At the GAM level, TiTaNbRh(1 1 0) surface (F$\bar{4}$3m, no. 216) (t$_{film}$ = 8.9 Å) shows a workfunction of 4.21 eV.